DFT results

Fe2Ge3 (P-4c2)
functional: revPBE+D3
calculated band gap: 0.13 eV